Simulation summary

formula  symmetry  theory  elastic constant C44 [GPa]  Poisson's ratio (Hill average)  longitudinal speed of sound in a polycrystal [km/s]  transverse speed of sound in a polycrystal [km/s]  elastic Debye temperature [K]
Li$_{4}$WO$_{4}$  I4/mmm  MACE-MPA-0 (machine-learned potential)  34.06  0.291  5.834  3.168  468.3